DFT results

| Formula | Symmetry | Functional | Remark | W3ZrS6Te2–Mo3ZrS6Te2 mixing energy (Imm2 endmembers as reference) [meV/atom] |
|---|---|---|---|---|
| Mo2WZrS6Te2 | Cm, #8 | HSE06+D3(BJ) | doubtful: it includes the strain energy of another functional's geometry | 5.926 |